First-principles data

We ran PET-OMat-S (machine-learned potential) on ScTi4In5 (space group P4/mmm, tetragonal) and found that its bulk modulus is 85 GPa.
We ran DFT-PBEsol on K2AuCuSe2 (space group C2/m) (on the lattice of Rb2AuCuSe2) and found that its bulk modulus is 11 GPa.
We ran DFT-PBEsol on BeSnPSb (space group Cc, monoclinic) and found that its bulk modulus is 63 GPa.
We ran PET-MAD-S 1.6 (machine-learned potential) on MgPbSeTe (space group Pmm2, orthorhombic) and found that its bulk modulus is 33 GPa.
When TaNb2WC4 (space group R3m, rhombohedral) is calculated with DFT-PBEsol, the bulk modulus is 343 GPa.
When ZrRuCoGa (space group P-42m, tetragonal) is calculated with MACE-MPA-0 (machine-learned potential), the bulk modulus is 184 GPa.
We ran PET-MAD-S 1.6 (machine-learned potential) on ordered K1.5Rb1.5H2Cl (space group C2, monoclinic) and found that its bulk modulus is 15 GPa.
When Ta4C3P (space group R-3m, rhombohedral) (using the Zr4C3P cell parameters) is calculated with DFT (r2SCAN), the bulk modulus is 133 GPa.